First-principles data

According to r2SCAN meta-GGA, a Si dangling bond (backed by three Si, a centre of the Pb family) near the interface of SiO2 on Si(001) under 1.5% biaxial compression (0.9 Å into the Si from interface 1) (remark: one site in one model; shallow levels aren't counted) has a charge state of lowest formation energy with EF at the silicon valence band edge of 0.00 e and a defect charge state with the Fermi level at the Si conduction band edge of -1 e.
At the TASK level, interstitial H near the interfaces of the Si(110)/SiO2/HfO2 stack (5.2 Å into the amorphous HfO2 from interface 3, the second interface of SiO2 with HfO2, bonded to 1 O at charge +1, bonded to 2 Hf at charge -1) (remark: one site in one model; shallow levels aren't counted; its depth differs with its charge) shows a charge state of lowest formation energy with EF at the silicon valence band edge of 1 e and a defect charge state with the Fermi level at the Si conduction band edge of -1 e.